Calculated properties

We ran r2SCAN ΔSCF on r2SCAN+rVV10 geometries on a surface Hf atom (bonded to 6 O, and to N of the adsorbate; 3.0 Å below the adsorbate-free surface's top heavy atom) beside intact adsorbed Al(NMe2)3 on amorphous HfO₂ surface at a coverage of 6.7 OH per nm² (coverage 0.84 per nm²) (remark: its lab check passed, but had no case like this; one small patch, and a learned potential made the glass; its calibration, in a metal, may not carry over; at best metastable, as a reacted form is lower; less sure for a transition metal in a compound) and found that its core-level Hf 4f7/2 binding energy (from the vacuum level of the adsorbate-free surface, calibrated to one measured line) is 20.90 eV.